DFT results

Formula, Space group, Case, Functional, Remark, Result
C34H44, P-1, P = 1.5 GPa, vdW-DF2, -, hole effective mass mh* harmonically averaged over directions 5.704 mₑ
B3Sb2As, P3m1, -, rSCAN, -, hole effective mass mh* harmonically averaged over directions 0.206 mₑ
SrAuTeF, P4/nmm, -, DFT-LDA, -, hole effective mass mh* harmonically averaged over directions 0.296 mₑ
LiYTi2O6, R3, +1% uniaxial strain along [11-20], r2SCAN meta-GGA, doubtful, hole effective mass mh* harmonically averaged over directions 6.285 mₑ
C20H8N2S4, P21, at 1.5 GPa, HSE12, doubtful, hole effective mass mh* harmonically averaged over directions 5.802 mₑ
Li3MoO3H3, R3, -, DFT (PBEsol), doubtful, hole effective mass mh* harmonically averaged over directions 3.083 mₑ
Cd4Se2STe, P1, P1 atomic arrangement with 80% mixed pairs, r2SCAN meta-GGA, -, hole effective mass mh* harmonically averaged over directions 0.294 mₑ; energy relative to the Cm ordering -6.642 meV atom⁻¹
ordered SrSe0.25Te0.75, Cmmm, -, DFT (PBEsol), -, hole effective mass mh* harmonically averaged over directions 0.365 mₑ